r2SCAN+D3(BJ) predicts that a two-dimensional crystal of monoclinic NiTa2Se6 (C2/m) (1 layer) has a mean NN distance of 2.448 angstrom, a vertical height h between the lowest and highest atoms of 3.766 angstrom, a unit-cell parameter a of 3.390 angstrom and a cell length b of 18.48 angstrom.
r2SCAN+rVV10 gives a sheet of P2WO8 (P-3m1) (1 layer) a mean NN distance of 1.556 angstrom, a vertical height h between the lowest and highest atoms of 6.442 angstrom and a unit-cell parameter a of 5.128 angstrom.
DFT-r2SCAN gives the rhombohedral KO3Br(11-20) surface (R3m) (8.9 Å film) a mean NN distance of 1.895 angstrom, a z_max − z_min of the slab's atomic positions of 7.934 angstrom and a shortest interatomic distance of 1.665 angstrom.
DFT-HSE06 gives the (11-20) surface of rhombohedral caesium tribromide (CsBr3) (R-3m) (9.6 Å film) a mean NN distance of 2.837 angstrom, a z_max − z_min of the slab's atomic positions of 6.912 angstrom and a shortest interatomic distance of 2.540 angstrom.
DFT-r2SCAN predicts that the (100) surface of YRhPO (P4/nmm) (3.9 Å film) has a mean NN distance of 2.179 angstrom, a z_max − z_min of the slab's atomic positions of 2.543 angstrom and a shortest interatomic distance of 2.142 angstrom.
DFT-PBEsol predicts that the (010) surface of FeNi5 (Cmmm) (20.8 Å film) has a mean NN distance of 2.428 angstrom, a z_max − z_min of the slab's atomic positions of 18.94 angstrom and a shortest interatomic distance of 2.389 angstrom.
DFT-r2SCAN predicts that the tetragonal NbNi2(001) surface (I4/mmm) (15.6 Å film) has a mean NN distance of 2.566 angstrom, a z_max − z_min of the slab's atomic positions of 14.19 angstrom and a shortest interatomic distance of 2.551 angstrom.
DFT-r2SCAN gives the (100) surface of MgLaPd2Zn (I-4m2) (4.0 Å film) a mean NN distance of 2.634 angstrom, a z_max − z_min of the slab's atomic positions of 3.003 angstrom and a shortest interatomic distance of 2.532 angstrom.